First-principles data

formula & space group & system & method & remark & result \\
\hline
WGa2B2 & Imm2 & - & RPBE & doubtful & near-Fermi-level density of states (DOS, window half-width ≈ 0.2 eV) 0.073 states/eV per atom \\
CrReS$_{6}$ & P4/m & under 20 GPa & DFT-PBEsol & - & near-Fermi-level density of states (DOS, window half-width ≈ 0.2 eV) 0.390 states/eV per atom \\
TaNbC$_{2}$ & P$\bar{6}$m2 & (0001) plane strained biaxially by -2.4%, remaining dimensions unchanged & DFT-PBEsol & - & near-Fermi-level density of states (DOS, window half-width ≈ 0.2 eV) 0.719 states/eV per atom; avg. Fermi velocity v$_{F}$ 3.798 10⁵ m/s \\
HfMoN$_{2}$ & P$\bar{3}$m1 & ε$_{biax}$ = -3% in the (10$\bar{1}$0) plane & DFT-PBEsol & - & near-Fermi-level density of states (DOS, window half-width ≈ 0.2 eV) 0.318 states/eV per atom \\